1. monoclinic Pd3Ca2Sb2 (C2/m, No. 12): MS-PBEl (remark: doubtful: it includes the strain energy of another functional's geometry) E_form -0.8 eV per atom